{"formula": "Ag4PbMg13In2Te20", "sg": "I-4", "case": "temperature: 300", "xc": "Boltzmann equation in PET-MAD, on a structure that the potential relaxed and DFT didn't", "share of the lattice thermal conductivity that is tunnelling between modes at 300 K by the Boltzmann equation in a learned potential [%]": 8.56, "share of the heat-carrying phonons' scattering that is by four-phonon collisions at 300 K by the Boltzmann equation in a learned potential [%]": 19.4, "free path beyond which half of the heat is carried at 300 K by the Boltzmann equation in a learned potential [nm]": 124.7, "lattice thermal conductivity along a at 300 K by the Boltzmann equation in a learned potential [W/(m K)]": 1.95, "lattice thermal conductivity along b at 300 K by the Boltzmann equation in a learned potential [W/(m K)]": 1.95, "lattice thermal conductivity along c at 300 K by the Boltzmann equation in a learned potential [W/(m K)]": 1.87}